Computed values

dehydrated a-SiO₂ (1.4 free OH nm⁻², strained and exposed Si), reaction [C6H5N]H* + MoO2Cl2 → [C6H5N]MoO2Cl* + HCl at a full inhibitor layer of aniline (bound by aniline → C6H6N* + H*; 1.4 per nm²), less one molecule per cell,, in-plane cell area 1.45 nm² by optB88-vdW//r²SCAN+rVV10 (remark: not checked against measurements; one patch of a glass that a learned potential made; the slab has a lower form) => TS energy relative to separated reactants 0.52 eV, transition-state energy relative to the adsorbed state 1.43 eV, ΔE_rxn (separated reactants → adsorbed products) -0.10 eV, ΔE_rxn (separated reactants → separated products) 0.37 eV
a-Al₂O₃ slab with 7.2 surface OH per nm², reaction O-H* + MoCl5 → O-MoCl4* + HCl at a full inhibitor layer of HCOOH (bound by HCOOH + OH* → CHO2* + H2O; 4.5 per nm²), less one molecule per cell,, in-plane cell area 1.11 nm² by optB88-vdW//r²SCAN+rVV10 (remark: not checked against measurements; one patch of a glass that a learned potential made; the slab has a lower form) => TS energy relative to separated reactants 0.49 eV, transition-state energy relative to the adsorbed state 2.05 eV, change in transition-state energy on inhibition, inhibited minus uninhibited, most favourable site on each surface 1.72 eV, ΔE_rxn (separated reactants → adsorbed products) -0.89 eV, ΔE_rxn (separated reactants → separated products) -0.40 eV
a-HfO₂ slab with 6.7 surface OH per nm², reaction O-H* + HfI4 → O-HfI3* + HI at a full inhibitor layer of (dimethylamino)trimethylsilane (bound by SiMe3(NMe2) + H* → SiC3H9* + C2H7N; 2.5 per nm²), less one molecule per cell,, in-plane cell area 1.19 nm² by rev-vdW-DF2//r²SCAN+rVV10 (remark: not checked against measurements; a higher saddle may lie on the way; a lower path may exist; one patch of a glass that a learned potential made; the top may be a constrained point on the way into the layer) => TS energy relative to separated reactants -0.37 eV, change in transition-state energy on inhibition, inhibited minus uninhibited, most favourable site on each surface 1.35 eV
bare C54-TiSi2(001), reaction HfCp2Me2 → Hf(C5H5)Me2* + C5H5* (HfCp2Me2 = bis(cyclopentadienyl)dimethylhafnium), 1.57 nm² cell by rev-vdW-DF2//r²SCAN+rVV10 (remark: r2SCAN+rVV10 missed its lab check on barriers; other bonds change too; the saddle may be that of another motion; the slab has a lower form) => TS energy relative to separated reactants -1.09 eV
clean tungsten (110) surface, reaction [C3H8N]* + HfCp(NMe2)3 → NMe2* + [C3H8N]Hf(C5H5)(NMe2)2* (HfCp(NMe2)3 = (cyclopentadienyl)tris(dimethylamido)hafnium) at a full inhibitor layer of trimethylamine (bound by NMe3 → C3H8N* + ½ H2; 3.4 per nm²), less one molecule per cell,, in-plane cell area 1.48 nm² by r²SCAN+rVV10 (remark: not checked against measurements) => TS energy relative to separated reactants 1.83 eV, transition-state energy relative to the adsorbed state 2.90 eV
amorphous Si3N4 with 4.3 NH2 and 4.3 NH per nm², reaction N-H* + Ru(tmm)(CO)3 → N-Ru(CO)3(tmm·H)* (Ru(tmm)(CO)3 = tricarbonyl(trimethylenemethane)ruthenium) at a full inhibitor layer of acetic acid (bound by AcOH + NH2* → C2H3O2* + NH3; 4.3 per nm²), 1.16 nm² cell by ωB97M-V//r²SCAN+rVV10 (remark: not checked against measurements; its edge-sharing tetrahedra may be unusually reactive; one patch of a glass that a learned potential made; other bonds change too; the slab has a lower form) => TS energy relative to separated reactants 2.15 eV, transition-state energy relative to the adsorbed state 2.87 eV, change in transition-state energy on inhibition, inhibited minus uninhibited, most favourable site on each surface 1.60 eV, ΔE_rxn (separated reactants → adsorbed products) 0.72 eV
clean ruthenium (0001) surface, reaction RuO4 → RuO3* + O* at a full inhibitor layer of benzenethiol (bound by PhSH → C6H5* + S* + ½ H2; 1.9 per nm²), in-plane cell area 1.57 nm² by optB88-vdW//r²SCAN+rVV10 (remark: not checked against measurements) => TS energy relative to separated reactants -3.04 eV, change in transition-state energy on inhibition, inhibited minus uninhibited, most favourable site on each surface 1.52 eV
bare Mo(110), reaction [C5H7O2]* + Mo(NtBu)2(NMe2)2 → NMe2* + [C5H7O2]Mo(NtBu)2(NMe2)* (Mo(NtBu)2(NMe2)2 = bis(tert-butylimido)bis(dimethylamido)molybdenum) at a full inhibitor layer of acetylacetone (enol) (bound by Hacac → C5H7O2* + ½ H2; 3.3 per nm²), less one molecule per cell,, 1.54 nm² cell by r²SCAN+rVV10 (remark: not checked against measurements; from a constrained structure, not a true saddle) => TS energy relative to separated reactants 1.07 eV, transition-state energy relative to the adsorbed state 2.04 eV
bare TiN(100), reaction RuO4 → RuO3* + O* at a full inhibitor layer of butanal (bound by butanal → C4H7O* + ½ H2; 5.6 per nm²), 1.78 nm² cell by rev-vdW-DF2//r²SCAN+rVV10 (remark: not checked against measurements; a higher saddle may lie on the way; from a constrained structure, not a true saddle; its electronic state is in doubt; the inhibitors move aside, over an unknown barrier; the top may be a constrained point on the way into the layer) => TS energy relative to separated reactants 0.02 eV, change in transition-state energy on inhibition, inhibited minus uninhibited, most favourable site on each surface 5.64 eV
clean copper (111) surface, reaction HfCp(NMe2)3 → C11H22HfN3* + H* (by C-H scission; HfCp(NMe2)3 = (cyclopentadienyl)tris(dimethylamido)hafnium) at a full inhibitor layer of HCOOH (bound by HCOOH → CHO2* + ½ H2; 6.7 per nm²), less one molecule per cell,, in-plane cell area 1.48 nm² by rev-vdW-DF2//r²SCAN+rVV10 (remark: not checked against measurements) => TS energy relative to separated reactants -0.47 eV, transition-state energy relative to the adsorbed state 0.33 eV, change in transition-state energy on inhibition, inhibited minus uninhibited, most favourable site on each surface -0.12 eV, ΔE_rxn (separated reactants → adsorbed products) -0.97 eV